{"formula": "aluminum thiophosphate", "sg": "I-4, tetragonal", "xc": "r²SCAN+rVV10", "formation energy [eV per atom]": -0.7}
{"formula": "L21 Ir₂MnSi", "xc": "PBE", "formation energy [eV per atom]": -0.3}